Simulation summary

When Ag3Rb2FrAs2 (space group R-3m, rhombohedral) (in the FrRb2Ag3Sb2 lattice) is calculated with HSE, the lowest ω_opt(Γ) (< 0 if imaginary) is 24.91 1/cm.
We ran GGA-PBEsol on NiInF6 (space group R-3, rhombohedral) (+3% uniaxial deformation along [0001], cell otherwise fixed) (remark: doubtful) and found that its lowest ω_opt(Γ) (< 0 if imaginary) is -73.33 1/cm.
We ran GGA-PBEsol on SnAg3Ca2 (space group R-3m, rhombohedral) and found that its lowest ω_opt(Γ) (< 0 if imaginary) is 63.87 1/cm, its ab-plane electron-phonon resistivity at 300 K is 23.27 μΩ·cm, its phonon resistivity ρ_ph parallel to c at T = 300 K is 14.15 μΩ·cm, its EPC constant λ is 0.336 and its electron mean free path λ (300 K) is 8.996 nm.
When HgAu2GeTe4 (space group I-42m, tetragonal) (+1% uniaxial deformation along [100], cell otherwise fixed) is calculated with r²SCAN, the lowest ω_opt(Γ) (< 0 if imaginary) is 10.78 1/cm.
When GaB3N3As (space group P3m1, trigonal) is calculated with HSE, the lowest ω_opt(Γ) (< 0 if imaginary) is 114.9 1/cm.
We ran MACE-MPA-0 (machine-learned potential) on Ti4Ta2C3N3 (space group P3m1, trigonal) and found that its lowest ω_opt(Γ) (< 0 if imaginary) is 70.83 1/cm.
When YCd2SbO6 (space group R3) (+0.75% shear strain between [0001] and [11-20]) is calculated with r²SCAN, the lowest ω_opt(Γ) (< 0 if imaginary) is 89.38 1/cm.
When B2NP (space group P-4m2, tetragonal) is calculated with r²SCAN, the lowest ω_opt(Γ) (< 0 if imaginary) is 269.8 1/cm, the Tr(κ_L)/3 at 300 K is 77.97 W/m·K, the lattice thermal conductivity perpendicular to the c axis at 300 K is 85.73 W/m·K, the lattice thermal conductivity κ_L along c at 300 K is 62.46 W/m·K and the isotropic average of the lattice thermal conductivity tensor at 300 K in the absence of isotopic disorder is 82.13 W/m·K.
When In3AlO6 (space group P-6m2) (-0.8% uniaxial strain along [11-20]) is calculated with r²SCAN, the lowest ω_opt(Γ) (< 0 if imaginary) is 83.37 1/cm.
When Ga2InP2As (space group I-4m2, tetragonal) is calculated with GGA-PBEsol, the lowest ω_opt(Γ) (< 0 if imaginary) is 69.47 1/cm.
We ran PET-OMat-S (machine-learned potential) on MoCaSe4 (space group I4_1/a, tetragonal) (in the SrMoSe4 lattice) and found that its lowest ω_opt(Γ) (< 0 if imaginary) is 24.91 1/cm.
We ran HSE on Ni2AuCd (space group P4/mmm) and found that its lowest ω_opt(Γ) (< 0 if imaginary) is 74.46 1/cm.
We ran SevenNet-l3i5 (machine-learned potential) on SnO2 (space group Pbca) (+1.5% biaxial strain in the (001) plane, other dimensions held) and found that its lowest ω_opt(Γ) (< 0 if imaginary) is 46.53 1/cm.
When Mo3WN4 (space group P-6m2) (+1.6% uniaxial strain along [11-20]) is calculated with PET-OMat-S (machine-learned potential), the lowest ω_opt(Γ) (< 0 if imaginary) is 128.3 1/cm.
When Zn2Cd2CaTe5 (space group R3m, rhombohedral) is calculated with r²SCAN, the lowest ω_opt(Γ) (< 0 if imaginary) is 11.71 1/cm.
When GaSBr (space group Pmn2_1, orthorhombic) is calculated with r2SCAN+D3(BJ), the lowest ω_opt(Γ) (< 0 if imaginary) is 46.91 1/cm.
We ran HSE on B2 PdMn (space group Pm-3m, cubic) (-1.2% isotropic strain within the (001) plane) (remark: not the ground state) and found that its lowest ω_opt(Γ) (< 0 if imaginary) is 190.3 1/cm.
We ran MACE-MPA-0 (machine-learned potential) on AuLu2O2 (space group I4/mmm, tetragonal) (remark: doubtful: it relaxed to a cell whose proportions differ from the given one's by over 8%) and found that its lowest ω_opt(Γ) (< 0 if imaginary) is 32.77 1/cm.
We ran HSE on ScCu2Al (space group Fm-3m) and found that its lowest ω_opt(Γ) (< 0 if imaginary) is 118.9 1/cm.
When LuBr2Cl (space group P1, triclinic) is calculated with optB88-vdW, the lowest ω_opt(Γ) (< 0 if imaginary) is 50.11 1/cm.
We ran GGA-PBEsol on Ag2InGaSe2Te2 (space group C2) (+2% biaxial strain in the (001) plane) and found that its lowest ω_opt(Γ) (< 0 if imaginary) is 27.20 1/cm.
We ran r²SCAN on AgSn4 (space group I4/mmm) and found that its lowest ω_opt(Γ) (< 0 if imaginary) is -34.94 1/cm.
We ran GGA-PBEsol on Co4WMoTi6 (space group I4/mmm, tetragonal) and found that its lowest ω_opt(Γ) (< 0 if imaginary) is 95.41 1/cm.
We ran r2SCAN+D3(BJ) on Lu3H3I2ClBr3 (space group Cm, monoclinic) and found that its lowest ω_opt(Γ) (< 0 if imaginary) is 82.41 1/cm.